Computed values

Calculations on the V_Y (q = 0) defect (site 2 of 2) in Y2Sc5InN8 (yttrium scandium indium nitride) [P4/mmm, no. 123] (vs. pure elements, 32 atoms/cell) with DFT-LDA (remark: doubtful: it includes the strain energy of another functional's geometry) yield an E_f of 9.68 eV.